PET-MAD-S 1.6 (machine-learned potential) gives ScAl2BN4 in P3m1, no. 156 a ΔHf of -1.25 eV atom⁻¹.

WC predicts that Sr2ZrHfO6 in Pmm2, no. 25 (remark: doubtful: it includes the strain energy of another functional's geometry) has a ΔHf of -3.50 eV atom⁻¹.

optB88-vdW predicts that WC-type MoN has a ΔHf of -0.72 eV atom⁻¹. Measurements on MoN (phase not stated) find a formation enthalpy of -70 kJ/mol.

LDA predicts that Al2B2N3P in Pmm2 (remark: doubtful: it includes the strain energy of another functional's geometry) has a ΔHf of -0.58 eV atom⁻¹.

PBE predicts that HfSi2C2Sn in P3m1 (remark: doubtful: it includes the strain energy of another functional's geometry) has a ΔHf of 0.43 eV atom⁻¹.

PBE gives Li2InGaO4 in P2/m a ΔHf of -1.77 eV atom⁻¹.

PBE predicts that Hg2AsCl in P3m1, no. 156 has a ΔHf of -0.21 eV atom⁻¹.

PBE gives ScInN2 in Cmmm, no. 65 (remark: doubtful: it includes the strain energy of another functional's geometry) a ΔHf of -0.74 eV atom⁻¹.